* cubic B12 Eu1 Sm1 [No. 225]: PBE+U mean atomic volume 10.2 A^3/atom